DFT results

With r2SCAN, we obtain for Sc8Ge3Te4S (R-3m) a field gradient Vzz (Ge) of 0.70 ×10²¹ V/m², a field gradient's asymmetry (Ge) of 0.12, a quadrupole coupling size (Ge) of 3.33 MHz, a highest NQR line (Ge) of 0.554 MHz, a field gradient Vzz (S) of -0.27 ×10²¹ V/m² and a field gradient's asymmetry (S) of 0.00.
With r2SCAN, we obtain for Cu2RuMgY4 (R-3m) a field gradient Vzz (Mg) of -0.91 ×10²¹ V/m², a field gradient's asymmetry (Mg) of 0.00, a quadrupole coupling size (Mg) of 4.39 MHz, a highest NQR line (Mg) of 1.32 MHz, a field gradient Vzz (Ru) of 4.63 ×10²¹ V/m² and a field gradient's asymmetry (Ru) of 0.00.
With r2SCAN, we obtain for AlPt12Zr3 (P4/mmm) a field gradient Vzz (Al) of -0.10 ×10²¹ V/m², a field gradient's asymmetry (Al) of 0.00, a quadrupole coupling size (Al) of 0.371 MHz and a highest NQR line (Al) of 0.111 MHz.
With r2SCAN, we obtain for InTi2ZrN (P4/mmm) a field gradient Vzz (Zr) of -10.5 ×10²¹ V/m², a field gradient's asymmetry (Zr) of 0.06, a quadrupole coupling size (Zr) of 44.7 MHz, a highest NQR line (Zr) of 13.4 MHz, a field gradient Vzz (Ti) of -7.81 ×10²¹ V/m² and a field gradient's asymmetry (Ti) of 0.47.